Formula; Case; Functional; Change in outward electric dipole moment per cell on forming the activated complex from the unreacted surface [e Å]; Hirshfeld net atomic charge of the reacting chlorine in the activated complex [e]; Change in the cell's outward dipole (with the products adsorbed, from the surface before the step) [e Å]
(001)-oriented Si with an otherwise Cl-saturated 2×1 surface reconstruction; reaction SiCl4(g) → SiCl3* + Cl* (dissociative adsorption) at the two atoms of one dimer (bare Si and bare Si), in-plane supercell area of 2.36 nm²; r2SCAN+rVV10; 0.16; 0.05; -0.05